When unstrained C (diamond, Fd-3m) is measured, the band gap is 5.4 eV (0 K).
Q: What does GW (G0W0@PBEsol) give for C (Fd-3m) (-3% uniaxial strain along [001], other dimensions held)?
A: The calculated band gap Eg is 4.69 eV.

Task: estimate the Stillinger-Weber (force field) result for ordered Cd0.75Zn0.25Te0.5Se0.5 (Pm) (-2.25% biaxial strain in the (001) plane).
Answer: E_strain 8.938 meV atom⁻¹ and mean in-plane stress (negative in compression) -2.201 GPa